Simulation summary

monoclinic (P21/c) Hf0.5Zr0.5O2 with Ge on 3.12% of the cation sites and Ce on 3.12% of the cation sites (stress-free, one quasi-random Hf15Zr15GeCeO64 cell) was studied in DFT-LDA (remark: not checked against measurements), where its ε∞ (mean) equals 5.20.